We ran optB88-vdW//rev-vdW-DF2 on SiH2I2 on EtCp-precovered (1.9 nm⁻²) Ni/Si-terminated NiSi(111) (A = 1.54 nm²) (remark: the same calculation in rev-vdW-DF2 missed its lab check on clean surfaces) and found that its adsorption energy (negative if bound) is -0.93 eV.
When SiH(NMe2)3 adsorbed on hydroxylated β-Ga2O3(010), with 5.8 terminal OH and 5.8 bridging OH per nm² (undissociated, 0.73 molecules/nm²) is calculated with rev-vdW-DF2//r2SCAN+rVV10 (remark: not checked against measurements), the adsorption energy (negative if bound) is -0.86 eV.
When AlH(CH3)2 adsorbed on Al/Ni-terminated NiAl(110) precovered with 7.5 CH3 per nm² (0.94 nm² cell) is calculated with rev-vdW-DF2 (remark: this method missed its lab check on clean surfaces; the layer rearranges into a lower form than its reference; an adsorbed state may be short-lived), the adsorption energy (negative if bound) is -1.06 eV and the change in adsorption energy from the clean surface (positive if weaker) is 0.73 eV.
When CoCp2 adsorbed on Co/Si-terminated CoSi(100) precovered with 2.6 N(CH3)2 per nm² (A = 1.56 nm²) is calculated with optB88-vdW//rev-vdW-DF2 (remark: the same calculation in rev-vdW-DF2 missed its lab check on clean surfaces), the adsorption energy (negative if bound) is -1.09 eV and the change in adsorption energy from the clean surface (positive if weaker) is 0.31 eV.
We ran optB88-vdW//rev-vdW-DF2 on SiH3N(CH3)2 adsorbed on Si-terminated PtSi(011) (axes b < a < c) precovered with 3.8 CH3 per nm² (A = 1.58 nm²) (remark: the same calculation in rev-vdW-DF2 missed its lab check on clean surfaces) and found that its adsorption energy (negative if bound) is -1.10 eV and its change in adsorption energy from the clean surface (positive if weaker) is 0.33 eV.
When adsorbed IrCl(CO)3 on Ir(111) with preadsorbed Zn at 15.5 atoms/nm² (A = 1.03 nm²) is calculated with optB88-vdW//rev-vdW-DF2 (remark: the same calculation in rev-vdW-DF2 missed its lab check on clean surfaces; it may split as it lands), the adsorption energy (negative if bound) is -1.44 eV.
We ran RPBE//rev-vdW-DF2 on HCl adsorbed on Si-terminated TaSi2(10-12) precovered with 5.2 Cl per nm² (1.53 nm² cell) (remark: the same calculation in rev-vdW-DF2 missed its lab check on clean surfaces) and found that its adsorption energy (negative if bound) is -0.01 eV and its change in adsorption energy from the clean surface (positive if weaker) is -0.03 eV.
We ran ωB97M-V//r2SCAN+rVV10 on trisilylamine adsorbed on hydroxylated monoclinic HfO2(-111), with 2.3 terminal OH, 2.3 bridging OH and 2.3 H2O per nm² (coverage 0.76 per nm², intact) (remark: not checked against measurements) and found that its adsorption energy (negative if bound) is -0.82 eV.
When Ru(MeCp)2 adsorbed on Ru(0001) precovered with 7.5 NH per nm² (A = 1.59 nm²) is calculated with rev-vdW-DF2 (remark: this method missed its lab check on clean surfaces; the layer has a lower arrangement that the search missed), the adsorption energy (negative if bound) is -0.92 eV.
When adsorbed cyclopentadiene on the Al-terminated (10-11) facet of Ni2Al3 is calculated with rev-vdW-DF2 (remark: this method missed its lab check), the adsorption energy (negative if bound) is -1.99 eV and the formation energy (against CH4(g) and H2(g)) is 4.01 eV.
We ran r2SCAN+rVV10//rev-vdW-DF2 on I* on Rh(111) precovered with 1.3 hfac/nm² (1.57 nm² cell, hfac: hexafluoroacetylacetonate) (remark: the same calculation in rev-vdW-DF2 missed its lab check on clean surfaces; the slab's lower magnetic state isn't used) and found that its adsorption energy (negative if bound) is -3.69 eV.
When N2O adsorbed on Mo(110) precovered with 2.7 CH2CHCH2 per nm² (1.12 nm² cell) is calculated with r2SCAN+rVV10//rev-vdW-DF2 (remark: the same calculation in rev-vdW-DF2 missed its lab check on clean surfaces; an adsorbed state may be short-lived; it may split as it lands), the adsorption energy (negative if bound) is -3.45 eV.
When MoO2Cl2 adsorbed on Ge(110), with one H on each top Ge atom (coverage 0.74 per nm², intact) is calculated with RPBE-D3//r2SCAN+rVV10 (remark: not checked against measurements), the adsorption energy (negative if bound) is -0.41 eV.
When SiH2I2 adsorbed on Ru/Si-terminated CsCl-type RuSi(110) precovered with 6.2 CO per nm² (A = 0.97 nm²) is calculated with r2SCAN+rVV10//rev-vdW-DF2 (remark: the same calculation in rev-vdW-DF2 missed its lab check on clean surfaces; it may split as it lands), the adsorption energy (negative if bound) is -1.26 eV and the change in adsorption energy from the clean surface (positive if weaker) is 0.82 eV.
We ran ωB97M-V//r2SCAN+rVV10 on SiMe4 adsorbed on α-cristobalite SiO2(101) with 4.9 F per nm² (coverage 0.61 per nm², intact) (remark: not checked against measurements) and found that its adsorption energy (negative if bound) is -0.37 eV.
When CH2CNH* on Co/Si-terminated CoSi2(110) is calculated with rev-vdW-DF2 (remark: this method missed its lab check), the adsorption energy (negative if bound) is -2.42 eV and the formation energy (against CH4(g), NH3(g) and H2(g)) is 1.88 eV.
When EtSH adsorbed on fluorinated monoclinic ZrO2(001), with 7.5 bridging F per nm² (undissociated, 0.93 molecules/nm²) is calculated with RPBE-D3//r2SCAN+rVV10 (remark: not checked against measurements), the adsorption energy (negative if bound) is -0.93 eV.
We ran HSE06-D3//r2SCAN+rVV10 on Ta(NtBu)(NEt2)3 adsorbed on bare β-Si3N4(0001) (undissociated, 0.67 molecules/nm²) (remark: not checked against measurements; the surface is metastable, as it has a lower form) and found that its adsorption energy (negative if bound) is -4.65 eV.
We ran optB88-vdW//rev-vdW-DF2 on CH4/D0_23-ZrAl3(110) (Al-terminated) (remark: the same calculation in rev-vdW-DF2 missed its lab check) and found that its adsorption energy (negative if bound) is -0.16 eV.
We ran rev-vdW-DF2 on Si2Cl6 adsorbed on Si-terminated NbSi2(10-12) with 3.9 × 10¹⁴ atoms/cm² of predeposited Si (A = 1.53 nm²) (remark: this method missed its lab check on clean surfaces; the search may have missed a lower arrangement of the layer) and found that its adsorption energy (negative if bound) is -0.61 eV and its change in adsorption energy from the clean surface (positive if weaker) is -0.09 eV.
When SiH2Cl2 on Si-terminated C54 TiSi2(111) with preadsorbed CH3 (10.3 nm⁻²) (A = 1.36 nm²) is calculated with optB88-vdW//rev-vdW-DF2 (remark: the same calculation in rev-vdW-DF2 missed its lab check on clean surfaces; the surface itself rearranges; the layer rearranges into a lower form than its reference; an adsorbed state may be short-lived; the layer has a lower arrangement that the search missed; may include a further rebuilding of the surface), the adsorption energy (negative if bound) is -0.37 eV.
When AlH2Cl on the Al/Cu-terminated η2-CuAl(001) surface, with a the longest and b the shortest cell axis is calculated with rev-vdW-DF2 (remark: this method missed its lab check), the adsorption energy (negative if bound) is -2.10 eV and the formation energy (against Al(s), HCl(g) and H2(g)) is -2.28 eV.
We ran ωB97M-V//r2SCAN+rVV10 on acetylacetone (enol) adsorbed on hydroxylated MgO(111), with 13.1 bridging OH per nm² (coverage 1.09 per nm², intact) (remark: not checked against measurements; at best metastable, as a reacted form is lower in r2SCAN+rVV10) and found that its adsorption energy (negative if bound) is -0.64 eV.